r2SCAN with HSE06 band edges predicts that the zinc vacancy in ZnNaP (P4/nmm, no. 129) (at the chemical potential limit most favorable to the defect) has a formation energy with Fermi level in mid gap of 0.32 eV. r²SCAN gives the (01-12) surface of Sc4PdPt2 (R-3m) (ending in Pd over 2 Sc) a work function of 3.44 eV.